DFT results

Within r2SCAN with a full core hole, an O atom (neighbours Ga at 1.83 Å (which has 4 O), In at 2.11 Å (5 O), In at 2.14 Å (6 O)) in amorphous indium gallium zinc oxide with an atomic ratio of In:Ga:Zn = 10:1:1 (pristine structure from quench run 4, 1 eV line broadening, absolute energy scale set by the measured peak of ZnO) (remark: such values missed their lab check; a learned potential made the glass) is found to have an O K-edge XANES onset energy at σ = 0.25 Mb of 531.81 eV, an O K-edge XAS centroid (528–548 eV) of 538.32 eV, an O K-edge XANES peak energy (peak 1 of 3) of 533.9 eV, an O K-edge photoabsorption peak location (no. 2 of 3) of 536.9 eV and an E$_{peak}$ (O K-edge absorption, peak 3 of 3) of 539.8 eV.